Crystal	Space group	System	Method	Remark	Result
Cmc21 Si2N2O(010) on I-42d SiO2(101)	-	-	r²SCAN+rVV10	-	interfacial work of separation 3.04 J m-2; interface dipole barrier -0.49 eV
TiV2Se4	Fdd2, No. 43	-	DFT (r2SCAN)	-	Weiss constant θ -204 K
CaCoO(AsO4)	P2_12_12_1, No. 19	-	r²SCAN+U	-	energy above hull (E_hull) 47 meV/atom; density 4.30 g/cm^3
BaHfN2	P4/nmm, No. 129	Hf_Ba, growth conditions giving the lowest defect formation energy	r²SCAN with HSE06 band edges	further charges may be stable	formation energy in the +2 charge state with the Fermi level at the valence band maximum -1.22 eV; formation energy in the +1 charge state with the Fermi level at the valence band maximum 0.74 eV
MgMn4Si8O22	P-1, No. 2	-	r²SCAN+U shifted to the HSE06 gap	-	refractive index at 589 nm 1.20
Sr2LaTaO6	P2_1/c, No. 14	-	DFT (r2SCAN)	-	electron polaron mass 1.9 m₀
FeNi2Ir	I-4m2, No. 119	-	r²SCAN + SOC	-	orbital magnetic moment of iridium with spins along c 0.085 μB; m_orb(Ir) for M ∥ a 0.080 μB
Ba2Zn2Sb2O	P6_3/mmc, No. 194	electrons in the conduction band	r²SCAN + SOC	The undoped crystal's own electrons and holes change the coefficient by 10 μV/K or more up to 10¹⁸ per cm³ at 900 K, and the second set's often at heavier doping and lower temperature too. Those values hang on the gap, and on giving electrons and holes the same relaxation time. r2SCAN usually makes a gap too narrow. HSE06 gives these bands a gap of 0.85 eV	max. power factor/τ (T = 300 K) 12 ×10¹⁰ W/(m K² s); max. power factor/τ (T = 600 K) 35 ×10¹⁰ W/(m K² s); max. power factor/τ (T = 900 K) 61 ×10¹⁰ W/(m K² s)
MnRh3S4	P-43m	-	r²SCAN + SOC	-	m_orb(Mn) for M ∥ a 0.001 μB; m_orb(Rh) for M ∥ a 0.018 μB; m_orb(S) for M ∥ a 0.002 μB; Mn orbital moment for magnetization along the b axis 0.003 μB; Rh orbital moment for magnetization along the b axis 0.023 μB; S orbital moment for magnetization along the b axis 0.002 μB
Cd5OS4	I-4m2, No. 119	V_S, crystallographic site 4f, (x, y, z) = (0, 0.5, 0.05)	hybrid DFT (HSE06)	further charges may be stable	(+2/0) thermodynamic transition level above the valence band edge 1.42 eV; (+2/0) thermodynamic transition level below the conduction band edge 0.32 eV
Sr2Al	I4/mmm, No. 139	-	DFT (r2SCAN)	-	DOS at E_F 0.44 per eV per atom
La2IrAl3	P6_3/mmc, No. 194	193Ir Mössbauer spectrum	DFT (r2SCAN)	-	electric quadrupole splitting at the iridium nucleus 0.78 mm/s; V_zz at the Ir nucleus 5.05 ×10²¹ V/m²; electric field gradient asymmetry η at the iridium nucleus 0.00